(1 1 0) Ni2Sc3Mg surface (P4/mmm), 4.4 Å film | r2SCAN+rVV10 | surface energy 1.3 J/m2